Simulation summary

an O vacancy with added 2 H near the interface of amorphous Al2O3 on amorphous SiO2, 5.2 Å into the amorphous Al2O3 from interface 1; TASK (remark: one site in one model; a metastable level in HSE06; the passivant doesn't stay bonded at the defect; includes a wider rearrangement of the stack; an unsure charge correction; the same calculation in HSE06 missed its lab check); transition level above valence band of amorphous Al2O3 (+4/+3): 3.48 eV
As-site vacancy near the interface of Al2O3 atop As-terminated In0.5Ga0.5As(001), site 6.8 Å inside In0.5Ga0.5As from interface 1, where the upper (001) face of In0.5Ga0.5As, terminated by As, meets Al2O3, with 2 Ga and 2 In nearest neighbours; HSE06 (remark: one site in one model; one charge is only metastable; this method missed its lab check); transition level above valence band of amorphous Al2O3 (0/-1): 4.74 eV; transition level below conduction band of amorphous Al2O3 (0/-1): 0.70 eV